When a monoclinic Co6 Pd1(100) slab (C2/m) (4.2 Å thick film) is calculated with GGA-PBE, the calculated band gap is 0.00 eV.
When In substituting for Zn (site 1 of 2) in Mg2ZnO3 (P3m1) (1 in 6) is calculated with MACE-MPA-0 (machine-learned potential), the substitution energy is 0.89 eV.
We ran GGA-PBE on a neutral Sc vacancy (site 2 of 2) in YSc6InN8 (Cmmm) (32-atom cell) (remark: doubtful: the moment doesn't fit the electron count, so bands are partly filled on this k-mesh) and found that its calculated widest gap near the Fermi level is 0.618 eV and its calculated gap between filled and empty levels is 0.000 eV.
We ran GGA-PBEsol on the (111) surface of Mg3Bi (Pm-3m) (7.9 Å film) (remark: doubtful) and found that its density of states within about 0.2 eV of the Fermi level is 0.469 states/eV per atom.
When a NiAs-type chromium monotelluride(11-20) slab (8.1 Å thick film) is calculated with GGA-PBEsol, the density of states within about 0.4 eV of the Fermi level is 0.637 states/eV per atom, the spin polarisation near the Fermi level is 41.62 % and the largest spin moment on one atom is 3.510 μB.
We ran GGA-PBEsol on cubic Cs1 H4 Rb3 (Pm-3m) and found that its volume is 27.4 Å³/atom.
We ran GGA-PBE on a hafnium-on-titanium substitution (Hf_Ti) in C54 titanium disilicide (Fddd) (dopant: Hf, 25%) and found that its lattice constant a is 4.871 Å, its lattice constant b is 8.367 Å, its lattice constant c is 8.659 Å, its mean distance from the doped site to its 10 nearest neighbours is 2.756 Å and its change in volume per atom is 3.827 %.
We ran GGA-PBE on a monoclinic C4 Ge1 Si3(010) slab (Cm) (4.3 Å thick film) and found that its electron affinity is 4.67 eV.
When a rhombohedral C1 Ga2 S1(11-20) slab (R3m) (7.0 Å thick film) is calculated with HSE06@PBE, the electron affinity is 3.97 eV.
We ran HSE06 on a neutral yttrium vacancy defect (Vac_Y) in tetragonal Al2 In1 N4 Y1 (P-42m) (32 atoms/cell) (remark: doubtful) and found that its calculated widest gap near the Fermi level is 0.715 eV.
We ran MACE-MPA-0 (machine-learned potential) on orthorhombic Ge1 O4 Si1 (C2221) and found that its volume is 15.7 Å³/atom.
We ran SevenNet-0+D3(BJ) (machine-learned potential) on hexagonal Mo3 Na1 S3 (P63/m) and found that its shear modulus (Hill average) is 18.97 GPa, its Young's modulus (Hill average) is 50.17 GPa, its elastic constant C11 is 58.79 GPa, its elastic constant C12 is 38.87 GPa, its elastic constant C13 is 17.88 GPa and its elastic constant C33 is 183.5 GPa.
We ran GGA-PBEsol on cubic Ga2 In1 K1 (Fm-3m) and found that its formation energy is 0.05 eV/atom.
When trigonal Cd1 Mg1 S2 (P3m1) is calculated with SCAN, the calculated widest gap near the Fermi level is 2.429 eV and the calculated gap between filled and empty levels is 2.429 eV.
Measurements on NiAl3 (ε, Pnma) find a formation enthalpy of -152 kJ/mol (298 K). When rhombohedral nickel trialuminide (R-3m) is calculated with GGA-PBEsol, the formation energy is -0.23 eV/atom.
As measured, bulk Cu (phase not stated) has a band gap of 0 eV (a metal, no gap). We ran revPBE on a hcp copper(0001) slab (P63/mmc) (6.2 Å thick film) and found that its calculated band gap is 0.00 eV.
We ran LDA on a neutral nitrogen vacancy defect (Vac_N) (site 1 of 6) in trigonal Ga5 In1 N6 (P3m1) (relative to the pure elements, supercell of 36 atoms) (remark: doubtful: it includes the strain energy of another functional's geometry) and found that its formation energy is 4.59 eV.
We ran GGA-PBE on a tin-on-aluminum substitution (Sn_Al) in calcite-type aluminum orthoborate (on 1 of 8 sublattice sites) and found that its substitution energy is 5.85 eV.
Measurements on GaTe (C2/m) find an ionisation energy of 4.95 eV. We ran LDA on a freestanding sheet of rhombohedral gallium(II) telluride (R3m) (1-layer) and found that its ionization potential is 5.53 eV.
We ran r²SCAN on LuInTa2O8 (P2) and found that its static dielectric constant is 17.9.
When a freestanding sheet of monoclinic Pt1 Se6 Sn1 Ti1 (Cm) (3 layers thick) is calculated with PBE+D3(BJ), the ionization potential is 5.37 eV.
When a freestanding sheet of monoclinic S1 Se1 Sn1 (P21/m) (2 layers thick) is calculated with PBE+D3(BJ), the mean distance to the nearest neighbour is 2.631 Å, the height between the outermost atoms is 9.198 Å and the mean spacing of the layers is 5.963 Å.
We ran LDA on Ta3WN4 (P-6m2) (remark: doubtful: it includes the strain energy of another functional's geometry) and found that its formation energy is -1.31 eV/atom.
We ran HSE06@PBE on the (100) surface of Al5P3As2 (Imm2) (7.9 Å film) and found that its calculated smallest direct gap is 2.086 eV.
When a (111) film of Rh (about 9 Å thick, with Cu for the outermost Rh) is calculated with revPBE, the work function is 4.52 eV.
When a sheet of HfZrSe4 (C2/m) (2 layers) is calculated with PBE+D3(BJ), the electron affinity is 5.15 eV.
When a freestanding sheet of In1 S2 Sb3 Se4 is calculated with SCAN (remark: doubtful: it includes the strain energy of another functional's geometry), the formation energy is -0.33 eV/atom.
We ran MS2 on the neutral oxygen interstitial (O_i) in A15 trimolybdenum silicide (Pm-3n) (supercell size: 32 atoms, chemical potential limit: Mo-rich) (remark: doubtful: it includes the strain energy of another functional's geometry) and found that its formation energy is 1.26 eV.
We ran GGA-PBE on a tetragonal tungsten disilicide(110) slab (6.8 Å thick film) and found that its density of states within about 0.2 eV of the Fermi level is 0.702 states/eV per atom.
When I substituting for Se (site 1 of 2) in HfSeS (P-3m1) (1 in 16) is calculated with r2SCAN+D3(BJ), the substitution energy is 0.59 eV.
We ran HSE06@PBE on a sheet of W2MoS5Se (remark: doubtful) and found that its ionization potential is 5.97 eV.
When the (010) surface of CoNiB2 (Amm2) (7.2 Å film) is calculated with GGA-PBEsol, the density of states within about 0.2 eV of the Fermi level is 0.594 states/eV per atom.